With DFT (PBE), we obtain for ReMoO6 (space group Cmmm) (-1.5% biaxial strain in the (100) plane) a unit cell dimension a of 7.431 Å, a b-axis lattice constant of 12.63 Å, a c of 7.476 Å, a ρ_calc of 5.370 g cm⁻³, a mean nearest-neighbour distance of 1.872 Å and a distance from molybdenum to the closest atom in its first coordination shell of 1.877 Å.

Calculations on AlBN2 (space group No. 187) with PBE+D3(BJ) yield a unit cell dimension a of 2.870 Å, a c of 20.71 Å, a ρ_calc of 2.219 g cm⁻³ and a mean nearest-neighbour distance of 1.657 Å.